Simulation summary

At the ωB97M-V//ωB97X-D3(BJ) level, the reactant complex of the gas-phase ligand exchange AlF3 + SiCl4 → AlClF2 + SiCl3F (singlet) (remark: not checked against measurements) shows a relative enthalpy at 298 K (vs. separated reactants) of -40.6 kJ/mol.